DFT results

When Fe2CoNi3 (No. 65) is calculated with DFT (r2SCAN), the lattice parameter along the a axis is 3.501 Å, the lattice parameter b is 10.62 Å and the cell parameter along the c axis is 3.553 Å. When Ag_{Zn} in Rh2ZnSn4 (No. 166) (substitution level 1/4) is calculated with hybrid DFT (HSE06), the ΔE_sub is 0.16 eV. When Nb8InHgAl2C4 (No. 44) is calculated with SOGGA, the DOS within ~0.4 eV of EF is 0.423 states/eV per atom. When the (110) surface plane of AuCu2Zn (No. 47) (slab thickness = 17.4 Å) is calculated with MVS, the electron work function is 4.81 eV. We ran hybrid DFT (HSE06) on the (110) surface of HfWO4 (I41md) (4.8 Å film) and found that its ionisation energy is 5.00 eV. We ran DFT (r2SCAN) on the (10-11) surface plane of Sc4S (No. 166) (slab thickness = 5.8 Å) (remark: doubtful: the cells may differ in a second way, such as a distortion that only some of them made, so their differences needn't come from the stated change) and found that its vertical distance between the film's topmost and bottommost nuclei is 4.199 Å and its closest atom–atom distance is 2.539 Å. When Ta_{Hf} in HfZrTiTe6 (No. 156) (substitution level 1/4) is calculated with r2SCAN+D3(BJ), the lattice parameter along the a axis is 3.886 Å, the cell parameter along the c axis is 19.98 Å, the mean dopant–neighbour distance over the 6 closest atoms is 2.818 Å and the volume change per atom is -1.215 %. When the (110) surface plane of MnCo2Ga3 (No. 123) (slab thickness = 3.9 Å) is calculated with PET-OMat-S (machine-learned potential), the E_surf is 1.41 J/m^2. We ran PET-MAD-S 1.6 (machine-learned potential) on Cs2Rb2OAt2 (No. 139) and found that its cell volume per atom is 47.3 Å³/atom. We ran BEEF-vdW on neutral Va_{S} (site 2 of 6) in Pt4S6SeTe (No. 156) (36 atoms/cell) and found that its DOS within ~0.4 eV of EF is 0.238 states/eV per atom. We ran MS-PBEl on neutral Va_{B} in Zr2BTe (No. 194) (vs. pure elements, 32 atoms/cell) (remark: doubtful: it includes the strain energy of another functional's geometry) and found that its ΔEf is 1.79 eV. When neutral Cu_{i} in MnIn2SnO6 (No. 148) (vs. pure elements, 30 atoms/cell) is calculated with N12 (remark: not the ground state; doubtful: it includes the strain energy of another functional's geometry), the ΔEf is 2.09 eV. When the (010) surface plane of RbCl2F (No. 8) (slab thickness = 11.5 Å) is calculated with DFT (r2SCAN), the mean distance to the closest neighbouring atom is 2.235 Å, the vertical distance between the film's topmost and bottommost nuclei is 10.01 Å and the closest atom–atom distance is 2.007 Å. When a nanosheet of CoSb2O3Br2 is calculated with hybrid DFT (HSE06), the calculated maximum gap around the Fermi energy is 3.571 eV, the calculated gap between the highest occupied and lowest unoccupied levels is 3.571 eV and the largest single-site spin moment (m_max) is 2.627 Bohr magnetons. We ran DFT (LDA) on the (110) surface plane of Ti3Cu (No. 123) (slab thickness = 4.0 Å) and found that its DOS within ~0.2 eV of EF is 1.477 states/eV per atom. We ran DFT-PBEsol on neutral Va_{Cs} in CsNa2SbSe4 (No. 121) (32 atoms/cell) (remark: doubtful: the moment doesn't fit the electron count, so bands are partly filled on this k-mesh) and found that its total magnetic moment per cell is 0.520 Bohr magnetons and its largest single-site spin moment (m_max) is 0.046 Bohr magnetons. When neutral Va_{B} (site 1 of 2) in MnCoB2 (No. 26) (32 atoms/cell) is calculated with DFT (r2SCAN), the DOS within ~0.4 eV of EF is 0.467 states/eV per atom, the spin polarisation in the vicinity of the Fermi level is -34.63 %, the total magnetic moment per cell is 22.61 Bohr magnetons and the largest single-site spin moment (m_max) is 2.820 Bohr magnetons. We ran DFT-PBEsol on Au_{Ni} (6-fold site) in HfNiAl (No. 189) (substitution level 1/9) and found that its ΔE_sub is 0.68 eV. When the (10-10) surface plane of Ru3Ir (No. 194) (slab thickness = 9.3 Å) is calculated with DFT (LDA) (remark: doubtful: it includes the strain energy of another functional's geometry), the E_surf is 3.54 J/m^2. We ran hybrid DFT (HSE06) on Nb_{Mo} (next to 6 Ge and 4 Si) in WMo2Ge3Si3 (No. 8) (substitution level 1/6) and found that its DOS within ~0.4 eV of EF is 0.161 states/eV per atom. When neutral Ru_{W} (next to 4 Pt, 4 Ru and 4 W) in W3Ru3Pt2 (No. 47) (vs. pure elements, 32 atoms/cell) is calculated with DFT-PBEsol, the ΔEf is 0.00 eV. When the (110) surface plane of Sc2Zr2Ag (No. 139) (slab thickness = 4.5 Å) is calculated with r2SCAN+D3(BJ), the electron work function is 3.50 eV. We ran rigid-ion Morse (force field) on TiSiO4 (No. 186) and found that its highest zone-center phonon frequency of the computed cell is 1058 1/cm. We ran TM on BaScCuSe3 (No. 11) and found that its calculated Eg^dir is 0.501 eV.